Simulation summary

Co4 Pd1 [R-3m, no. 166], (11-20) face, d_slab = 6.3 Å
functional: HSEsol
remark: doubtful: the cells may be in different spin or electronic states, so their differences needn't come from the stated change
density of states within about 0.2 eV of the Fermi level: 0.174 states/eV per atom
spin polarisation near the Fermi level: 51.40 %
largest spin moment on one atom: 2.245 μB

CoAuSn4, (10-10) film, about 8 Å thick ({211} on the underlying cubic axes)
functional: HSE06 hybrid DFT
density of states within about 0.2 eV of the Fermi level: 0.452 states/eV per atom

Ga2 Ir1 [P-62m, no. 189], (10-10) face, d_slab = 12.3 Å
functional: HISS
density of states within about 0.2 eV of the Fermi level: 0.307 states/eV per atom

Al1 Ca2 F8 [C2/m, no. 12], (100) face, d_slab = 13.1 Å
functional: HSE06 hybrid DFT
density of states within about 0.2 eV of the Fermi level: 0.433 states/eV per atom

Au8Al [C2/m]
functional: vdW-DF3-opt2
density of states within about 0.2 eV of the Fermi level: 0.293 states/eV per atom

Ge1 Nb1 Ni1 [I4/mmm, no. 139], (001) face, d_slab = 19.3 Å
functional: r2SCAN-L
density of states within about 0.2 eV of the Fermi level: 0.694 states/eV per atom

Co7 Ir1 Ni2 [C2/m, no. 12], (100) face, d_slab = 12.5 Å
functional: DFT (PBEsol)
density of states within about 0.2 eV of the Fermi level: 1.294 states/eV per atom
spin polarisation near the Fermi level: -57.64 %
largest spin moment on one atom: 1.904 μB

Cu2 Ge1 S1 Te2 [Imm2, no. 44], (100) face, d_slab = 6.2 Å
functional: DFT (PBEsol)
density of states within about 0.2 eV of the Fermi level: 0.443 states/eV per atom

Ag2 Au2 Sr1 [I4/mmm, no. 139]
functional: DFT (PBEsol)
density of states within about 0.2 eV of the Fermi level: 0.373 states/eV per atom

As1 Ru5 Ta2 [Pbam, no. 55], (100) face, d_slab = 13.5 Å
functional: r2SCAN+D3(BJ)-ATM
density of states within about 0.2 eV of the Fermi level: 0.558 states/eV per atom

Ge2 La1 Ni2 Zr1 [P-3m1, no. 164], (11-20) face, d_slab = 6.3 Å
functional: HSE06 hybrid DFT
density of states within about 0.2 eV of the Fermi level: 0.567 states/eV per atom

Ge2 La1 Pt1 [Cmcm, no. 63], (001) face, d_slab = 4.4 Å
functional: DFT (PBEsol)
density of states within about 0.2 eV of the Fermi level: 1.016 states/eV per atom

nickel disulfide (NiS2), (100) thin film, thickness ≈ 9 Å
functional: DFT-LDA
density of states within about 0.2 eV of the Fermi level: 0.709 states/eV per atom

In1 Mg1 Rh2 [Fm-3m, no. 225]
functional: DFT-LDA
density of states within about 0.2 eV of the Fermi level: 0.347 states/eV per atom
mean Fermi velocity: 6.676 10⁵ m/s

Ca2 Cu1 Ni1 Sn4 [Amm2, no. 38], (110) face, d_slab = 7.8 Å
functional: BEEF-vdW
density of states within about 0.2 eV of the Fermi level: 0.644 states/eV per atom

Al1 Pt5 [C2/m, no. 12], (100) face, d_slab = 5.7 Å
functional: BEEF-vdW
density of states within about 0.2 eV of the Fermi level: 0.807 states/eV per atom

Ca2 Ge1 Ni2, (100) thin film, thickness: approx. 9 Å, indexing: ordered cell
functional: HSE03
remark: doubtful
density of states within about 0.2 eV of the Fermi level: 0.498 states/eV per atom

AuSn [Pnma], (100) surface, 8.7 Å film
functional: r2SCAN meta-GGA
density of states within about 0.2 eV of the Fermi level: 0.466 states/eV per atom

Ag4 Ge2 La3 Sn2 [C2/m, no. 12], (110) face, d_slab = 12.9 Å
functional: HSE06 hybrid DFT
density of states within about 0.2 eV of the Fermi level: 0.437 states/eV per atom

CoCr2Se4 [C2/m], (001) surface, 5.4 Å film
functional: r2SCAN meta-GGA
density of states within about 0.2 eV of the Fermi level: 0.459 states/eV per atom

Ta2W9Mo, (10-10) film, about 8 Å thick ({211} on the underlying cubic axes)
functional: r2SCAN meta-GGA
density of states within about 0.2 eV of the Fermi level: 0.708 states/eV per atom

Au2 Sb1 [P63/mmc, no. 194], (11-20) face, d_slab = 10.4 Å
functional: HSE12s
remark: doubtful
density of states within about 0.2 eV of the Fermi level: 0.469 states/eV per atom

Sc2 Sn1 Zn2, (100) thin film, ~10 Å thick, indexed on the ordered crystal's axes, outermost Sc replaced by Lu
functional: DFT (PBEsol)
density of states within about 0.2 eV of the Fermi level: 0.647 states/eV per atom

Ca1 Pt4 Sn2 Y1 [P-6m2, no. 187], (11-20) face, d_slab = 4.5 Å
functional: HISS
remark: doubtful
density of states within about 0.2 eV of the Fermi level: 0.467 states/eV per atom